DFT results

crystal & space group & system & theory & N(E) within ~0.4 eV of EF [states/eV per atom] & spin polarization around the Fermi energy [%] & total spin moment per cell [Bohr magnetons] & maximum site-projected spin moment [Bohr magnetons] \\
\hline
Mn2Ga3 & P4/m & Zn substituting for Ga (next to 8 Ga and 4 Mn), 1 in 18 & HSE & 0.380 & -23.78 & 44.02 & 3.915 \\